First-principles data

Compound	System	Functional	Ge charge in Knizia's intrinsic atomic orbital scheme [e]	net charge on the H2PO4 ligand from IAO population analysis [e]	Mean net charge per inner-sphere water molecule in the intrinsic atomic orbital basis [e]	max q_IAO(H) [e]
[Ge(H2PO4)(H2O)3]+ in aqueous media	seesaw, singlet, ligand bound by 1 phosphoryl O, protonated at phosphoryl O ×2; ligand, in any protonation state: phosphate	ωB97M-V/SMD//B3LYP-D4 with no outer waters	1.01	-0.57	0.19	0.448